Simulation summary

HSE06-D3(BJ)//r2SCAN+rVV10 predicts that the reaction O-AlMe2* + H2O → O-AlMe(OH)* + CH4 (co-reactant's ligand exchange; following O-H* + AlMe3 → O-AlMe2* + CH4; the grafted Al is bonded to one O and one OH of the surface) on amorphous InGaZnO₄ surface with an OH density of 6.9 nm⁻² (lateral cell area of 1.16 nm²) (remark: not checked against measurements; one patch of a glass that a learned potential made; other bonds change too) has a net reaction energy including product desorption, from separated reactants to separated products of -0.61 eV, an E(adsorbed products) − E(separated reactants), before desorption of -0.79 eV and an energy cost of desorbing the gaseous product from the surface of 0.17 eV.